DFT results

* hexagonal Mg3RuRh2Sn3 [P-62m], neutral Sn_Mg, 27-atom supercell, referenced to the pure elements: DFT (PBEsol) formation energy E_f 0.14 eV
* tetragonal NbMo5Pt2 [P-4m2], neutral V_Pt, 32-atom supercell, referenced to the pure elements: r2SCAN meta-GGA formation energy E_f 3.60 eV
* hexagonal Tl3OAt [P63/mmc], neutral H_i, 30-atom supercell, referenced to the pure elements: HSE06 hybrid DFT (remark: doubtful: it includes the strain energy of another functional's geometry) formation energy E_f 2.14 eV
* monoclinic In4Ga3AlAs8 [Pm], neutral V_Ga (site 1 of 3), 32-atom supercell, referenced to the pure elements: PET-OMat-S+D3(BJ) (machine-learned potential) formation energy E_f 2.81 eV
* tetragonal Sc12ZrAl3 [P4/mmm], neutral V_Sc (site 3 of 5), 32-atom supercell, referenced to the pure elements: r2SCAN meta-GGA formation energy E_f 1.61 eV
* monoclinic In2Al3P4Sb [Cm], neutral Al_P (next to 1 Al and 3 In), 30-atom supercell, referenced to the pure elements: DFT (PBEsol) formation energy E_f 3.02 eV
* hexagonal niobium diboride, neutral V_B, Nb-rich environment, 24 atoms per supercell: optB88-vdW (remark: doubtful: it includes the strain energy of another functional's geometry) formation energy E_f -0.75 eV
* monoclinic Hg3Zn2S5 [Cm], neutral V_S (site 4 of 5), 30-atom supercell, referenced to the pure elements: DFT (PBEsol) formation energy E_f 1.17 eV